{"compound": "Ni₂Al₃(01-12) surface", "space_group": "#164", "system": "D513 structure, 15.9 Å slab, relaxed in the 1×1 cell, cut between atomic planes 1.83 Å apart, with Ni and Al outermost on both sides", "method": "DFT-r2SCAN", "remark": "the indices depend on the axes' setting, which may be turned 180° about c from the usual one", "WF [eV]": 4.8}
{"compound": "Cu (copper)", "space_group": "#225", "system": "(111) cleavage with H occupying interstitial sites on the fracture plane, 2.01 H per nm² or 1 per 9 primitive cells of the plane, neutral cell, cut between atomic planes 2.06 Å apart, with H on the relaxed surface after cleaving", "method": "DFT-r2SCAN", "WF (of the face with H) [eV]": 4.8}
{"compound": "InP", "space_group": "F-43m", "system": "(100) surface, 20.7 Å slab, relaxed in the 1×1 cell, cut between atomic planes 1.48 Å apart, with P outermost on one side and In on the other", "method": "DFT-r2SCAN", "remark": "the clean faces are a reconstruction, which may need heat to form; may depend on the slab's thickness", "WF (on the side cut with P outermost) [eV]": 4.4, "WF (on the side cut with In outermost) [eV]": 4.5}